Calculated properties

When SnRbCsI6 (I-4m2, #119) is calculated with vdW-DF2, the V/N is 48 Å3/atom.
When gadolinium dicarbide (C2/m, #12) is calculated with HSE06, the E_f is -0.3 eV atom⁻¹. In experiments on GdC2 (I4/mmm), the formation enthalpy is -25 kcal/mol (298 K).
We ran HSE06 on PdNbSi (Pnma, #62) (+1.2% (010) biaxial strain) and found that its calculated VBM–CBM gap is 0.0 eV.
When C16H20Te2 (P-1, #2) is calculated with r2SCAN+rVV10, the E_f is 0.0 eV atom⁻¹.
When Cu2NiCo3 (P4mm, #99) is calculated with PET-OMat-S (machine-learned potential), the E_f is 0.1 eV atom⁻¹.
We ran r2SCAN0 on CN6O (Pnma, #62) (+1.5% (001) biaxial strain) and found that its calculated VBM–CBM gap is 5.8 eV.
We ran PBEsol on AlIn2PAs2 (Imm2, #44) and found that its effective mass of electrons is 0.05 mₑ.
When Ga3Cr (I4/mmm, #139) is calculated with r2SCAN (remark: not the ground state), the net spin moment is 0.7 μ_B/atom.
When C14H14N4O6 (P-1, #2) (P = 1.5 GPa) is calculated with TASK, the calculated min. direct gap is 2.495 eV.
We ran M06 on ordered Si0.125Ge0.875 (P-4m2, #115) (-3% axial strain in the [001] direction) and found that its calculated VBM–CBM gap is 0.9 eV.
When Gd3Pt2In3 (P-62m) is calculated with PBEsol, the V/N is 23 Å3/atom.
When HgAg2SiS2Se2 (Fmm2, #42) is calculated with PBEsol (remark: doubtful: the gap is so narrow that the bands may be crossed or inverted), the calculated VBM–CBM gap is 0.1 eV.
When Ta2SrPb3Se9 (P-3m1, #164) is calculated with r2SCAN, the V/N is 32 Å3/atom.
We ran TM on Al3Ni2 (I4/mmm, #139) and found that its V/N is 12 Å3/atom.
We ran HISS on a two-dimensional structure of MoWS3Se (ΔL/L0 = +2% along the in-plane direction orthogonal to a shortest lattice vector, other dimensions clamped) and found that its effective mass of electrons is 0.30 mₑ.
When Cu2Ag2Co (I4/mmm, #139) is calculated with PET-OMat-S (machine-learned potential), the elastic tensor component C44 is 55.33 GPa, the VRH Poisson's ratio is 0.361, the longitudinal wave velocity of the polycrystalline aggregate is 4.229 km s⁻¹, the transverse elastic wave velocity in the polycrystal is 1.971 km s⁻¹ and the Debye temperature derived from elastic moduli is 274.0 K.
When PtCo2SiGe (Amm2, #38) (P = 2 GPa) is calculated with v2-sregTM, the electronic density of states near the Fermi level (within about 0.4 eV) is 0.581 states/eV per atom and the maximum local spin moment is 1.187 Bohr magnetons.
We ran MACE-MPA-0 (machine-learned potential) on MgCoGaO4 (Imma) and found that its lowest zone-centre optic mode frequency (negative when imaginary) is 166.4 cm-1.
When Pd3TeSe5 (R3, #146) (with the lattice vectors of Pt3TeSe5) is calculated with LDA, the calculated VBM–CBM gap is 0.0 eV.
When ZrFeCo4 (F-43m) is calculated with LAK (remark: doubtful: it includes the strain energy of another functional's geometry), the E_f is -0.1 eV atom⁻¹.
We ran PET-MAD-S 1.6 (machine-learned potential) on In8Al2N8BiSb (Pm, #6) and found that its V/N is 18 Å3/atom.
We ran AM05 on Pb2BaTe3 (P-3m1, #164) (+0.5% (0001) biaxial strain) and found that its effective mass of electrons is 0.18 mₑ.
When ordered HgTe0.375Se0.625 (Cm, #8) is calculated with r2SCAN+rVV10, the E_f is -0.2 eV atom⁻¹.
When carbon dioxide (P42/mnm, #136) is calculated with HSE06+D3 (remark: doubtful: two programs disagree under rVV10), the lattice parameter a is 4.337 Å.